Calculated properties

pyrochlore Lu2Sn2O7 was studied in the study of doping limits (r2SCAN, against HSE06's band edges), where its p-type doping limit relative to the valence band maximum equals 1.14 eV and its n-type doping limit below the conduction band minimum equals 0.45 eV.
Ta3O6N (Cm, No. 8) was studied in the study of doping limits (r2SCAN, against HSE06's band edges), where its p-type doping limit relative to the valence band maximum equals 3.22 eV.
Within the study of doping limits (r2SCAN, against HSE06's band edges), CdSiP2 (I-42d, No. 122) is found to have a p-type doping limit relative to the valence band maximum of -0.07 eV and an n-type doping limit below the conduction band minimum of -0.09 eV.
Within the study of doping limits (r2SCAN, against HSE06's band edges), LiNbO3-type MgTiO3 (R3c) is found to have a p-type doping limit relative to the valence band maximum of 2.25 eV and an n-type doping limit below the conduction band minimum of 0.531 eV.
Ca2Bi2Te5 (P-3m1) was studied in the study of doping limits (r2SCAN+rVV10, against HSE06's band edges), where its p-type doping limit relative to the valence band maximum equals 0.22 eV and its n-type doping limit below the conduction band minimum equals 0.42 eV.
Within the study of doping limits (r2SCAN+rVV10, against HSE06's band edges), ZnIn2SeS3 (P1, No. 1) is found to have a p-type doping limit relative to the valence band maximum of 1.04 eV, an n-type doping limit below the conduction band minimum of 0.16 eV and a higher of the two doping limits, each measured into the gap from its band edge of 1.04 eV.
Within the study of doping limits (r2SCAN, against HSE06's band edges), Ba2LaBiO6 (P21/c, No. 14) is found to have a p-type doping limit relative to the valence band maximum of 1.18 eV and an n-type doping limit below the conduction band minimum of 0.30 eV.
La2HgO2S2 (C2/m, No. 12) was studied in the study of doping limits (r2SCAN, against HSE06's band edges), where its p-type doping limit relative to the valence band maximum equals 0.61 eV and its n-type doping limit below the conduction band minimum equals 0.929 eV.